DFT results

r2SCAN ΔSCF on r2SCAN+rVV10 geometries gives a surface Ga atom (bonded to O and 3 N; 1.8 Å below the surface's top heavy atom; one of 12 alike) of GaN(0001), with OH on three in four of the top Ga atoms and H2O on the rest (remark: its lab check passed, but had no case like this; the slab has an unscreened polarization field; the surface is metastable, as it has a lower form; its calibration, in a metal, may not carry over) a Ga 2p3/2 XPS binding energy on the vacuum scale with single-line experimental calibration of 1122.17 eV.